Task: estimate the r²SCAN on r²SCAN+rVV10 geometries result for an unsupported 6-cation-layer ZrO$_{2}$ (101) slab cleaved from the tetragonal P42/nmc phase (hkl with respect to a = 3.6 Å, b = 3.6 Å, c = 5.2 Å, both faces with 2 adsorbed H$_{2}$O, 2 Y on Zr sites and 1 O vacancy per 45 Å² supercell, dopants at the film centre) (remark: not checked against measurements).
Answer: solution energy E$_{sol}$ with respect to C-type Y$_{2}$O$_{3}$ and monoclinic ZrO$_{2}$ 0.006 eV per Y

Q: What does PW6B95-D3(BJ)//ωB97X-D3(BJ) give for the product complex for the gas-phase abstraction reaction MoBr$_{4}$ + SiCl$_{3}$ → MoBr$_{3}$ + SiBrCl$_{3}$ (quartet PES) (remark: not checked against measurements)?
A: The 298 K enthalpy referenced to the isolated reactants is -111.4 kJ mol⁻¹.

Q: What does r²SCAN ΔSCF give for an In atom (with a share of the trapped electrons; neighbours O at 2.12, 2.12 and 2.14 Å; nearest metal Ga at 2.69 Å; 2.64 Å from the defect) at interstitial H (charge -1; as a hydroxyl; nearest metals In at 2.6 Å, In at 2.6 Å, In at 2.8 Å, In at 2.9 Å and Zn at 2.9 Å) in amorphous In-Ga-Zn oxide (In:Ga:Zn = 10:1:1) (remark: not checked against measurements; a learned potential made the glass; metals trap two of the electrons, and in HSE06 such forms are almost never as stable as charge +1; includes a lasting rearrangement of the glass; without the cell's charged background, about 0.2 eV higher per unit of positive charge)?
A: The In 3d core-level binding energy shift relative to the In average in the defect-free film is -0.25 eV.

Q: What does rev-vdW-DF2 with HSE06 band edges give for an Au atom occupying a B lattice site in Al$_{7}$BN$_{8}$ (Cm) (ordered compound, μ$_{i}$ set to the pure elements) (remark: not converged with the cell's size; not checked against measurements)?
A: The formation energy (E$_{F}$ = E$_{g}$/2) is 4.31 eV and the ground-state defect charge for E$_{F}$ − E$_{V}$ = E$_{g}$/2 is -2 e.